r2SCAN+rVV10 gives TlBiS2 (R-3m) a rms displacement along one axis at 298 K (Tl) of 0.152 Å, a rms displacement along one axis at 298 K (Bi) of 0.110 Å and a rms displacement along one axis at 298 K (S) of 0.114 Å. r²SCAN predicts that CuAlSeS (Cc) has an electron Frohlich coupling of 0.278, an electron polaron binding of 13 meV, an electron polaron mass of 0.21 m_e, a hole Frohlich coupling of 0.581, a hole polaron binding of 27 meV and a mean longitudinal polar phonon of 47 meV. r2SCAN+rVV10 gives Ca2GeBr6 (P-31m) a rms displacement at 298 K (Ca, c) of 0.190 Å, a rms displacement at 298 K (Ca, perpendicular to c) of 0.125 Å, a rms displacement at 298 K (Ge, c) of 0.173 Å, a rms displacement at 298 K (Ge, perpendicular to c) of 0.129 Å, a rms displacement at 298 K (Br, c) of 0.154 Å and a rms displacement at 298 K (Br, perpendicular to c) of 0.151 Å. r2SCAN+SOC predicts that electrons in the conduction band of NdCuW2O8 (P-1) has a Seebeck coefficient at 900 K (doping 1e+18 per cm³) of -730 μV/K, a Seebeck coefficient at 900 K (doping 1e+19 per cm³) of -538 μV/K, a Seebeck coefficient at 900 K (doping 1e+20 per cm³) of -340 μV/K and a Seebeck coefficient at 900 K (doping 1e+21 per cm³) of -149 μV/K.